crystal  case  theory  remark  adsorption energy (negative if bound) [eV]
AlH(CH$_3$)$_2$ adsorbate on the Al$_3$Sc(111) slab with mixed Al–Sc termination and a pre-existing adlayer of 8.6 CH$_3$ units per nm²  1.16 nm² cell  optB88-vdW//rev-vdW-DF2  the same calculation in rev-vdW-DF2 missed its lab check on clean surfaces  -0.72